Calculated properties

crystal & space group & system & theory & remark & computed VBM–CBM gap [eV] \\
\hline
TiTaNbRh & F$\bar{4}$3m & - & HSEsol & - & 0.00 \\
Y4RuNi3 & P4/mmm & - & PBEsol & - & 0.00 \\
NbVO5 & Ama2 & +3.6% biaxial strain in the (001) plane, other dimensions held & DD-PBE0 & - & 4.50 \\
YIrAl$_{2}$ & Cmcm & - & r2SCAN & - & 0.00 \\
Cd$_{2}$YBiO$_{6}$ & R3 & - & HSE06 & - & 2.57 \\
Ba$_{2}$SrRe$_{2}$O$_{8}$ & R$\bar{3}$m & - & r2SCAN & not the ground state & 1.10 \\
BaAuSi$_{2}$P$_{3}$ & P2$_{1}$/m & - & HSEsol & - & 1.38 \\
BaPb$_{2}$F$_{6}$ & Immm & at p = 7.5 GPa & HSE06 & - & 5.67 \\